crystal & case & theory & remark & areal density of Zr(film)–Ti(electrode) contacts [per nm²] & shortest Zr(film)–Ti(electrode) distance [angstrom] & mean separation of film Zr and electrode Ti atoms in contact across the interface [angstrom] \\
\hline
short-circuited TiN(111)/ZrO2(001)/TiN(111) capacitor with a polar Pca2_1 film and Ti-terminated electrodes & 8 cation planes thick, rock-salt TiN strained to fit the film, abrupt single-domain model, polarization counted from cubic fluorite, with 1/2 O added and 1/2 H added for each outermost cation at its top interface, polarized toward the top interface, at the interface that the polarization points toward & r2SCAN+rVV10 & not checked against measurements; the film reconstructed here & 22.5 & 2.96 & 3.31 \\